Compound	Symmetry	Theory	Share of Rashba's pattern in the conduction edge's spins in HSE06 [%]	Valley splitting of the valence edge in HSE06 [meV]	Excess of the least direct gap over the band gap with spin-orbit coupling in HSE06 [eV]
Sn₁₂PbBa₃O₁₆	P6̄	HSE06 with spin-orbit coupling	0.00	0.000	0.00
Ga₈Zn₁₆AsO₁₆N₇	Pm	HSE06 with spin-orbit coupling	0.00	0.000	0.03